Computed values

Task: estimate the r2SCAN result for RhVO4 (I41md).
Answer: cell volume per atom 10.1 Å³/atom

Task: estimate the r2SCAN+rVV10 result for the (111) facet of Nb2WTc (Fm-3m).
Answer: specific surface energy 3.52 J/m²

Q: What does r2SCAN give for a crystal of GaSb grown at anion share 0.6 and a temperature of 400 °C, with zinc doping of 10^18.8 per cm³ (remark: an upper limit)?
A: The decimal logarithm of the compensation charge density in cm⁻³ is 12.

Task: estimate the DD-r2SCANH with spin-orbit coupling result for BaW2S7 (C2).
Answer: difference between the lowest direct and fundamental band gaps (E_dir − E_g) in DD-r2SCANH 0.00 eV